DFT results

PET-MAD-S 1.6 (machine-learned potential) gives Ga5AlN3As3 (P31m) (remark: without LO-TO splitting) an ω_max(Γ) of 576 cm-1.
r²SCAN gives an Al-for-Ge substitution (Al_Ge) in Mn2Ni3Ge (R-3m) (1 in 4) an a-axis lattice constant of 4.818 angstrom, a lattice parameter c of 11.26 angstrom, an average distance from the dopant site to its 6 nearest neighbors of 2.340 angstrom and an atomic volume change ΔΩ/Ω0 of -0.196 %.
TM predicts that Mn2Co2Ni5 (C2/m) has a net spin moment of 1.51 μB per atom.
MEAM (force field) predicts that Cr2Fe (Fmmm) has a volume per atom of 11.9 A^3/atom.
HSEsol gives the (001) surface of Ni4ZnO5 (Immm) (14.6 Å film) (remark: not the ground state; doubtful: this k-mesh is coarse for a metal) an ionization energy of 5.21 eV.
GGA-PBEsol gives Ti3MoCu2 (P4/mmm) (remark: doubtful: a reported test of magnetic order or of stability may not show what is said of it) a polycrystalline shear modulus in the Voigt-Reuss-Hill approximation of 43.77 GPa and an E_Hill of 119.8 GPa.
DFT-LDA predicts that ordered MnSi0.5Ge1.5 (Amm2) (remark: not the ground state) has a volume per atom of 12.6 A^3/atom.
r²SCAN gives the (100) surface of RhCo2Ni (I4/mmm) (3.6 Å film) an average distance from each atom to its closest neighbor of 2.445 angstrom, a separation of the film's two opposite outermost atomic planes of 1.951 angstrom and a shortest nearest-neighbor distance of 2.434 angstrom.
GGA-PBEsol predicts that a (11-20)-oriented CaCu2As2 surface (P-3m1) (6.0 Å film) has a surface energy of 0.85 J m-2.
HISS gives a (11-20)-oriented caesium nickel bromide surface (P6_3/mmc) (14.8 Å film) a CBM depth below vacuum of 3.26 eV.
r2SCANh predicts that the neutral Li interstitial (Li_i) in PbGe2Br6 (R-3m) (36-atom cell) (remark: doubtful) has a total spin moment per cell of 0.500 Bohr magnetons and a largest local spin magnetic moment μ_spin of 0.059 Bohr magnetons.
HSE gives CaPdAgSi2 (I-4m2) (remark: doubtful: it includes the strain energy of another functional's geometry) an enthalpy of formation of -0.53 eV atom⁻¹.
PBE0 gives Gd3TaO7 (C2221) a theoretical width of the largest electronic gap close to EF of 5.759 eV, a theoretical highest occupied to lowest unoccupied eigenvalue gap of 5.759 eV and a largest local spin magnetic moment μ_spin of 6.945 Bohr magnetons.
DFT-LDA predicts that a neutral Zr vacancy (3-fold site) in Zr4CuC2N (R-3m) (32-atom cell) has an electronic DOS in a window of about ±0.4 eV centered on the Fermi energy of 0.497 states/eV per atom.
HSE12s predicts that Pt2Ni5Ga2 (C2/m) has an electronic DOS in a window of about ±0.2 eV centered on the Fermi energy of 0.562 states/eV per atom.
HSE predicts that the (100) surface of Sr2ScO3F (P4/nmm) (6.0 Å film) has a surface energy of 0.86 J m-2.